DFT results

Task: estimate the rigid-ion Morse (force field) result for Sr₂ZnO₃ (space group Pnma) (remark: without LO-TO splitting).
Answer: highest optical phonon frequency at Γ 595 1/cm